Computed values

Crystal	Case	Functional	Remark	Trap energy E_T − E_v in Al0.25Ga0.75N band-edge reference, vertical transition +2 → +1 [eV]	E(q = +1, geometry of q = +2) − E(q = +1, relaxed geometry) [eV]	Trap energy E_T − E_v in Al0.25Ga0.75N band-edge reference, vertical transition +1 → +2 [eV]	E(q = +2, geometry of q = +1) − E(q = +2, relaxed geometry) [eV]	Total mass-weighted displacement, +2/+1 [amu^½ Å]
V_Al near the SiO2/Al0.25Ga0.75N interface on the polar faces of Al0.25Ga0.75N	1.4 Å into the Al0.25Ga0.75N from interface 2, the N face, (000-1), of Al0.25Ga0.75N against SiO2, at a site bonded to 4 N	hybrid DFT (HSE06)	one site in one model; the defect moves or rebonds away from this site; includes a wider rearrangement of the stack; not converged with the cell's size; this method missed its lab check; includes rebonding	2.77	1.52	0.23	1.02	28.1